Simulation summary

crystal  case  functional  remark  passivation reaction energy (negative if exothermic) exchanging atoms with black P and Ge (Fermi level at mid-gap of Ge) [eV]
near-interface Ge dangling-bond defect in Al2O3/Ge(001) (three Ge neighbors) after substitution of P for the undercoordinated atom  0.5 Å into the germanium from its lower (001) interface with Al2O3 (interface 2)  HISS  one site in one model; not checked against measurements  -0.79
Ge dangling bond (backed by three O) with P in place of the Ge near the interface of nitrided GeO2 on Ge(001)  5.1 Å into the a-GeO2 from interface 1  r²SCAN  one site in one model; the defect moves or rebonds away from this site; not checked against measurements  -1.61